DFT results

We ran rev-vdW-DF2 on SiH3-covered Mo(321) (1.11 nm² cell) (remark: at best metastable in rev-vdW-DF2) and found that its electron work function at a surface coverage of 3.6 nm⁻² is 4.63 eV, its mean atoms-in-molecules (Bader) net charge per adsorbate at 3.6 per square nanometre is -0.52 e, its electron work function at a surface coverage of 4.5 nm⁻² is 4.66 eV, its mean atoms-in-molecules (Bader) net charge per adsorbate at 4.5 per square nanometre is -0.52 e, its electron work function at a surface coverage of 5.4 nm⁻² is 4.63 eV and its mean atoms-in-molecules (Bader) net charge per adsorbate at 5.4 per square nanometre is -0.47 e.